DFT results

Task: estimate the GW (G₀W₀@PBE) result for HfPtS4 in P2/m (+0.75% biaxial strain in the (100) plane).
Answer: calculated smallest direct gap 1.570 eV